Calculations on a neutral C monovacancy (site 3 of 6) in NbTaTiC$_3$ in P3m1 (relative to the pure elements, supercell of 48 atoms) with MS-B86bl (remark: doubtful: it includes the strain energy of another functional's geometry) yield a formation energy of 0.90 eV. With r2SCAN, we obtain for a neutral Zn monovacancy (site 1 of 2) in Zn$_2$Hg$_3$CdTe$_6$ in Pm (24 atoms/cell) a mean outward shift of the defect site's first shell of neighbours of -0.129 Å and a largest shift of a host atom of 0.217 Å. With PBEsol, we obtain for a neutral Co monovacancy in Ga$_2$CoMn in P4/mmm (32 atoms/cell) a mean outward shift of the defect site's first shell of neighbours of -0.033 Å and a largest shift of a host atom of 0.068 Å. Calculations on the NaKGe$_2$As$_2$(11-20) surface in P3m1 (d$_{slab}$ = 5.7 Å) with r2SCAN yield an ionization potential of 3.43 eV. With SG4, we obtain for ZrNiGe2 in P4/nmm a density of states within about 0.4 eV of the Fermi level of 0.653 states/eV per atom. With PET-OMat-S (machine-learned potential), we obtain for Al$_4$CuNi$_2$ in R3m a volume of 13.6 Å³/atom. Calculations on the Fe$_4$Mo(101) surface in I4/mmm (d$_{slab}$ = 8.4 Å) with WC yield a density of states within about 0.2 eV of the Fermi level of 1.012 states/eV per atom, a spin polarisation near the Fermi level of -23.58 % and a largest spin moment on one atom of 3.063 μB. With HSE06+D3(BJ), we obtain for a neutral S monovacancy (site 1 of 7) in Sn$_3$ZrS$_7$Se in P1 (relative to the pure elements, supercell of 24 atoms) (remark: doubtful: it includes the strain energy of another functional's geometry) a formation energy of 2.15 eV.